Computed values

According to v2-sregTM, Ga on the Si site (Ga_Si) in Al3 Co3 Si1 (R-3m, no. 166) (1 in 4) (remark: doubtful) has a net spin moment of the cell of 4.683 μB.

According to SevenNet-l3i5 (machine-learned potential), In3 Mg1 Sn2 (Cmmm, no. 65) (remark: doubtful: it relaxed to a cell whose proportions differ from the given one's by over 8%) has a volume of 26.3 Å³ per atom.

At the r²SCAN+SOC level, a Mo7 V5(100) slab (C2/m, no. 12) (6.5 Å film) shows a density of states within about 0.2 eV of the Fermi level of 1.080 states/eV per atom.

According to DFT (LDA), Au4 Ga3 Sn3 (P3m1, no. 156) (remark: doubtful) has a density of states within about 0.4 eV of the Fermi level of 0.355 states/eV per atom.

According to DFT-r2SCAN, Ge on the Al site (Ge_Al) in langasite-type Ca3Al3Si2TaO14 (1 in 9) has a net spin moment of the cell of 1 μB and a largest spin moment on one atom of 0.193 μB.

According to DFT-HSE06, Cd1 Ga1 Sb1 Se1 (R3m, no. 160) has a lattice constant a of 4.337 Å, a lattice constant c of 21.35 Å, a density of 5.485 g/cm³, a mean distance to the nearest neighbour of 2.570 Å and a shortest distance between two atoms of 2.471 Å.

At the DFT-HSE06 level, Ti on the Mo site (Ti_Mo) (15-fold site) in Mo4 Ni3 (Cmmm, no. 65) (1 in 16) shows a density of states within about 0.4 eV of the Fermi level of 0.747 states/eV per atom.

At the DFT-HSE06 level, CsCr5S8 (C2/m) (remark: not the ground state) shows a theoretical widest gap near the Fermi level of 1.684 eV, a theoretical gap between filled and empty levels of 1.684 eV and a largest spin moment on one atom of 3.000 μB.

According to DFT-r2SCAN, Sr2Pb (Pnma) has a theoretical smallest direct gap of 0.275 eV.

According to DFT-PBEsol, the (10-10) surface of LiIO3 (P63) (18.7 Å film) has an electron affinity of 3.00 eV.

At the SevenNet-l3i5 (machine-learned potential) level, a neutral vacancy on the Sn sublattice (V_Sn) (site 1 of 3) in Au3 Ba2 Ge1 Sn4 (P-4m2, no. 115) (30-atom cell, from the pure elements) shows a defect formation energy of 0.72 eV.

According to r²SCAN+D3(BJ), Bi on the Sb site (Bi_Sb) (3-fold site) in Sb4 Te7 Y1 (P-3m1, no. 164) (1 in 12) has a density of states within about 0.4 eV of the Fermi level of 0.392 states/eV per atom.

At the DFT (LDA) level, an Au1 Nb1 Ti1(100) slab (P4/nmm, no. 129) (8.3 Å film) (remark: doubtful: it includes the strain energy of another functional's geometry) shows a surface energy of 2.50 J/m².

According to DFT-HSE06, a (10-10)-oriented slab of Mo2 Zn1 (about 12 Å thick ({211} on the underlying cubic axes), with Nb for the outermost Mo) has a work function of 3.52 eV.

At the r²SCAN+rVV10 level, a Ni1 Pt1 Sc1 Sn1(110) slab (F-43m, no. 216) (9.0 Å film) shows a density of states within about 0.2 eV of the Fermi level of 0.624 states/eV per atom.

According to DFT-PBEsol, Cr on the Nb site (Cr_Nb) in Nb2O5 (niobium(V) oxide) (C2/m, no. 12) (1 in 8) (remark: doubtful) has a theoretical widest gap near the Fermi level of 1.049 eV. Measurements on undoped Nb2O5 (phase not stated) find a band gap of 3.4 eV (approximate).

At the SevenNet-0 (machine-learned potential) level, Ag1 Al1 Sc1 Zn1 (F-43m, no. 216) shows an elastic constant C11 of 84.27 GPa, an elastic constant C12 of 86.08 GPa and an elastic constant C44 of 14.93 GPa.

According to DFT-r2SCAN, Ni on the Li site (Ni_Li) in a sheet of H2 Li1 N1 (25% Ni) (remark: doubtful: the cell isn't fully relaxed) has an ionization potential of 4.19 eV.

At the DFT-r2SCAN level, an Al5 Ni2 Ru1 Ti2(101) slab (P4/mmm, no. 123) (11.4 Å film) shows a work function of 3.91 eV.

According to rev-vdW-DF2, Pd on the Pt site (Pd_Pt) in Ba1 Pt1 Sr1 (F-43m, no. 216) (1 in 8) (remark: doubtful: it includes the strain energy of another functional's geometry) has a substitution energy of 0.67 eV.

At the DFT-HSE06 level, Au on the Rh site (Au_Rh) in Al3 Co1 Cu1 Rh1 (C2, no. 5) (1 in 4) shows a substitution energy of 2.16 eV.

At the HSE06@PBE level, Hg1 Pb1 S3 Zn1 (C2, no. 5) shows a theoretical band gap of 1.20 eV.

At the HSE03 level, an As1 Br6 K1 Li2(11-20) slab (R-3, no. 148) (13.4 Å film) shows a theoretical band gap of 3.39 eV.

According to DFT-PBEsol, V2TaNbO8 (Immm) has a density of states within about 0.4 eV of the Fermi level of 0.520 states/eV per atom, a spin polarisation near the Fermi level of 81.69 % and a largest spin moment on one atom of 1.367 μB.